Computed values

| Compound | Symmetry | System | Functional | Remark | Surface energy σ [J/m^2] |
|---|---|---|---|---|---|
| WGeSi(1 1 0) surface | I4mm | 7.0 Å slab | MACE-MPA-0 (machine-learned potential) | - | 1.5 |
| Pb4S2SeTe(11-20) surface | R3m | 6.6 Å slab | BLYP | doubtful: it includes the strain energy of another functional's geometry | 0.4 |
| TlVC2(11-20) surface | R3m | 3.5 Å slab | DFT-LDA | - | 1.6 |
| zinc-blende BP | F-43m | (110) surface, 8.0 Å film | PBE+D3(BJ) | doubtful: it includes the strain energy of another functional's geometry | 2.5 |